crystal; case; method; remark; result
bare α-Al2O3(1-102); etch step CHF3(g) → CHF2 (on 1 Al and 1 O) + F (on 1 Al) (CHF3 breaking its C-F bond), 1.22 nm² cell; r²SCAN+rVV10; charges from the smooth valence density; "net charge of the gas-derived atoms at the transition state from Bader analysis -0.18 e; combined Bader charge of the atoms originally in the gas phase, with the products still adsorbed -0.33 e"
diamond(100)-(2×1), with one H on each dimer atom; etch step (*C)2(*CH)CH + H2O(g) → (*C)2CH(OH) + *CH2 (H2O breaking the C-C dimer bond), 1.01 nm² cell; r²SCAN+rVV10; "the saddle may be that of another motion; charges from the smooth valence density"; net charge of the gas-derived atoms at the transition state from Bader analysis -0.48 e
bare InAs(110); etch step HF(g) → F (on 1 In) + H (on 1 As) (HF splitting its H-F bond, starting over In and As), 1.57 nm² cell; r²SCAN+rVV10; charges from the smooth valence density; "net charge of the gas-derived atoms at the transition state from Bader analysis -0.52 e; combined Bader charge of the atoms originally in the gas phase, with the products still adsorbed -0.92 e"
bare GaAs(110); "etch step *AsH + HCl(g) → Cl (on 1 Ga) + *AsH-H (HCl splitting its H-Cl bond; once the site has reacted with 1 HCl), 1.35 nm² cell"; r²SCAN+rVV10; charges from the smooth valence density; "net charge of the gas-derived atoms at the transition state from Bader analysis -0.33 e; combined Bader charge of the atoms originally in the gas phase, with the products still adsorbed -0.82 e"
NH₂-terminated α-cristobalite SiO₂(101) at 4.9 NH₂ nm⁻²; etch step (*O)3Si(NH2) + HCl(g) → (*O)2SiCl(NH2) + *OH (HCl breaking the Si-O back bond), periodic slab with a lateral area of 1.63 nm²; r²SCAN+rVV10; "the surface is metastable, as it has a lower form; charges from the smooth valence density"; "net charge of the gas-derived atoms at the transition state from Bader analysis -0.09 e; combined Bader charge of the atoms originally in the gas phase, with the products still adsorbed -0.12 e"
β-Si₃N₄(0001) with a mixed termination of 6.0 NH and 6.0 Cl per nm²; etch step (*N)2(*NH)SiCl + HCl(g) → (*N)(*NH)SiCl2 + *NH (HCl breaking the Si-N back bond (to *N)), periodic slab with a lateral area of 1.50 nm²; r²SCAN+rVV10; "the saddle covers only a later part of the step; the saddle may be that of another motion; charges from the smooth valence density"; net charge of the gas-derived atoms at the transition state from Bader analysis -0.28 e
pristine (110) facet of rutile-phase SnO₂; etch step CCl4(g) → CCl3 (near the surface, with no covalent bond to it) + Cl (on 1 Sn), where the CCl3 is held as a cation (CCl4 breaking its C-Cl bond), periodic slab with a lateral area of 1.29 nm²; r²SCAN+rVV10; "sensitive to the slab's thickness; charges from the smooth valence density"; net charge of the gas-derived atoms at the transition state from Bader analysis 0.16 e
clean InP(110) slab; "reaction SiH4(g) → SiH3* + H* (dissociative adsorption; SiH3 goes to the P atom and H to the In atom) at two top atoms that face each other across a trough (bare In and bare P), periodic cell with a 1.47 nm² cross section"; r²SCAN+rVV10; charges from the smooth valence density; "TS Bader charge summed over the atoms from the gas 0.11 e; Q_Bader (gas-derived atoms, adsorbed products) 0.22 e"
bare In0.5Ga0.5As(110); "etch step *GaBr + HBr(g) → *GaBr-Br + H (on 1 As), where Br is shared with Ga (HBr splitting its H-Br bond; once the site has reacted with 1 HBr), 1.46 nm² cell"; r²SCAN+rVV10; "the alloy is an ordered stand-in; charges from the smooth valence density"; combined Bader charge of the atoms originally in the gas phase, with the products still adsorbed -0.75 e